First-principles data

PBE0-D3(BJ)//ωB97X-D3(BJ) run on gas-phase dissociative electron attachment e⁻ + P(OMe)3 → P(OMe)2 + OCH3⁻ (remark: not checked against measurements) finished: 0 K thermochemical threshold energy = 2.33 eV
B2GP-PLYP-D3(BJ)//ωB97X-D3(BJ) run on gas-phase DEA reaction CHFI₂ + e⁻ → CHI₂⁻ + F (remark: not checked against measurements) finished: 0 K thermochemical threshold energy = 2.52 eV
ωB97M-V//ωB97X-D3(BJ) run on the gas-phase dissociative ionization e⁻ + Si(iBu)F2 → SiF2⁺ + iBu + 2 e⁻ (remark: not checked against measurements) finished: 0 K thermochemical threshold energy = 12.29 eV
CCSD(T)//ωB97X-D3(BJ) run on dissociative ionization of gas-phase TaO(NH₂)₂ by electron impact to give Ta(NH₂)₂⁺ + O + 2e⁻ (remark: not checked against measurements; a ground state's spin is unsure) finished: 0 K thermochemical threshold energy = 14.77 eV
r2SCAN-D4//ωB97X-D3(BJ) run on gas-phase dissociative electron attachment e⁻ + AlCl2(NMe2) → AlCl2 + NMe2⁻ (remark: not checked against measurements) finished: 0 K thermochemical threshold energy = 3.28 eV
ωB97M-V//ωB97X-D3(BJ) run on gas-phase ion-pair dissociation e⁻ + MnO₃ → MnO₂⁺ + O⁻ + e⁻ (remark: not checked against measurements; unsure, as CCSD(T) disagrees; the double hybrid and the other functionals disagree; a ground state's spin is unsure) finished: 0 K thermochemical threshold energy = 12.30 eV
r2SCAN-D4//ωB97X-D3(BJ) run on the gas-phase dissociative electron attachment e⁻ + ReO(OMe) → ReO + OCH3⁻ (remark: not checked against measurements; a ground state's spin is unsure; lacks the spin-orbit correction) finished: 0 K thermochemical threshold energy = 3.31 eV
PBE0-D3(BJ)//ωB97X-D3(BJ) run on the gas-phase ion-pair formation e⁻ + BH2(OEt) → BH(OEt)⁺ + H⁻ + e⁻ (remark: not checked against measurements) finished: 0 K thermochemical threshold energy = 9.95 eV
ωB97M-V//ωB97X-D3(BJ) run on gas-phase dissociative ionization e⁻ + Mo(NtBu)Br2 → Mo(NtBu)Br + Br⁺ + 2 e⁻ (remark: not checked against measurements) finished: 0 K thermochemical threshold energy = 15.28 eV
PBE0-D3(BJ)//ωB97X-D3(BJ) run on the gas-phase dissociative electron attachment e⁻ + GeMe3 → GeMe2 + CH3⁻ (remark: not checked against measurements; a structure keeps a stray imaginary mode) finished: 0 K thermochemical threshold energy = 2.20 eV
r2SCAN-D4//ωB97X-D3(BJ) run on gas-phase dissociative electron attachment e⁻ + TeH(OSiMe3) → TeH⁻ + OSiMe3 (remark: not checked against measurements) finished: 0 K thermochemical threshold energy = 0.46 eV
B2GP-PLYP-D3(BJ)//ωB97X-D3(BJ) run on gas-phase dissociative ionization e⁻ + SiH3(iPr) → SiH3 + iPr⁺ + 2 e⁻ (remark: not checked against measurements) finished: 0 K thermochemical threshold energy = 10.69 eV
PBE0-D3(BJ)//ωB97X-D3(BJ) run on Cl⁺ fragment ion production via e⁻ + ZnCl(NH₂) → Zn(NH₂) + Cl⁺ + 2e⁻ in the gas phase (remark: not checked against measurements) finished: 0 K thermochemical threshold energy = 17.50 eV
r2SCAN-D4//ωB97X-D3(BJ) run on gas-phase DEA reaction BCl₂(NH₂) + e⁻ → BCl(NH₂)⁻ + Cl (remark: not checked against measurements) finished: 0 K thermochemical threshold energy = 4.59 eV
ωB97M-V//ωB97X-D3(BJ) run on gas-phase DEA reaction PH₂Cl + e⁻ → PHCl⁻ + H (remark: not checked against measurements) finished: 0 K thermochemical threshold energy = 1.81 eV
B2GP-PLYP-D3(BJ)//ωB97X-D3(BJ) run on the gas-phase dissociative ionization e⁻ + SeMe(iPr) → SeMe⁺ + iPr + 2 e⁻ (remark: not checked against measurements) finished: 0 K thermochemical threshold energy = 11.28 eV
B2GP-PLYP-D3(BJ)//ωB97X-D3(BJ) run on gas-phase ion-pair dissociation e⁻ + SiF₃(NiPr₂) → SiF₂(NiPr₂)⁺ + F⁻ + e⁻ (remark: not checked against measurements) finished: 0 K thermochemical threshold energy = 10.36 eV
ωB97M-V//ωB97X-D3(BJ) run on gas-phase dissociative electron attachment e⁻ + TaCl3(OiPr) → TaCl2(OiPr)⁻ + Cl (remark: not checked against measurements) finished: 0 K thermochemical threshold energy = 3.51 eV
CCSD(T)//ωB97X-D3(BJ) run on gas-phase dissociative ionization e⁻ + Hmmp → CH3OCH2C(CH3)2⁺ + OH + 2 e⁻, parent molecule: 1-methoxy-2-methyl-2-propanol finished: 0 K thermochemical threshold energy = 10.89 eV
CCSD(T)//ωB97X-D3(BJ) run on F⁻ production by DEA to gas-phase CFClBr with CClBr as the neutral fragment (remark: not checked against measurements) finished: 0 K thermochemical threshold energy = 0.75 eV
ωB97M-V//ωB97X-D3(BJ) run on gas-phase ion-pair formation e⁻ + 1,3-C4H6 → C2H3⁺ + C2H3⁻ + e⁻, parent molecule: 1,3-butadiene (remark: not checked against measurements) finished: 0 K thermochemical threshold energy = 12.68 eV
CCSD(T)//ωB97X-D3(BJ) run on the gas-phase ion-pair formation e⁻ + ZnFI → ZnI⁺ + F⁻ + e⁻ (remark: not checked against measurements) finished: 0 K thermochemical threshold energy = 10.11 eV
r2SCAN-D4//ωB97X-D3(BJ) run on gas-phase reaction e + CuCl(C₂H₄) → C₂H₄⁺ + CuCl + 2e (remark: not checked against measurements) finished: 0 K thermochemical threshold energy = 12.21 eV
B2GP-PLYP-D3(BJ)//ωB97X-D3(BJ) run on gas-phase dissociative electron attachment e⁻ + SiMe3(OH) → SiMe2(OH)⁻ + CH3 (remark: not checked against measurements) finished: 0 K thermochemical threshold energy = 3.04 eV
B2GP-PLYP-D3(BJ)//ωB97X-D3(BJ) run on gas-phase ion-pair formation e⁻ + n-C3F7 → C2F4⁺ + CF3⁻ + e⁻, parent molecule: heptafluoropropyl radical (remark: not checked against measurements) finished: 0 K thermochemical threshold energy = 9.94 eV
CCSD(T)//ωB97X-D3(BJ) run on the gas-phase dissociative electron attachment e⁻ + ScCl2(SMe) → ScCl2⁻ + SMe (remark: not checked against measurements; spin-contaminated) finished: 0 K thermochemical threshold energy = 2.26 eV
CCSD(T)//ωB97X-D3(BJ) run on gas-phase ion-pair formation e⁻ + NEt2 → CH3CHNCH2CH3⁺ + H⁻ + e⁻, parent molecule: diethylaminyl radical (remark: not checked against measurements) finished: 0 K thermochemical threshold energy = 9.15 eV
CCSD(T)//ωB97X-D3(BJ) run on gas-phase ion-pair dissociation e⁻ + AsOI → AsI⁺ + O⁻ + e⁻ (remark: not checked against measurements) finished: 0 K thermochemical threshold energy = 12.02 eV
B2GP-PLYP-D3(BJ)//ωB97X-D3(BJ) run on dissociative ionization of gas-phase CHClI₂ by electron impact to give CHI₂⁺ + Cl + 2e⁻ (remark: this method's mean absolute error is over its lab check's limit) finished: 0 K thermochemical threshold energy = 10.74 eV
B2GP-PLYP-D3(BJ)//ωB97X-D3(BJ) run on the gas-phase dissociative ionization e⁻ + SiMe2(NEtMe) → SiMe(NEtMe)⁺ + CH3 + 2 e⁻ (remark: not checked against measurements) finished: 0 K thermochemical threshold energy = 9.36 eV
PBE0-D3(BJ)//ωB97X-D3(BJ) run on the gas-phase dissociative electron attachment e⁻ + ZnMe(OAc) → Zn(OAc) + CH3⁻ (remark: not checked against measurements) finished: 0 K thermochemical threshold energy = 3.12 eV
CCSD(T)//ωB97X-D3(BJ) run on Cl⁻ production by DEA to gas-phase GaOCl with GaO as the neutral fragment (remark: not checked against measurements) finished: 0 K thermochemical threshold energy = 0.21 eV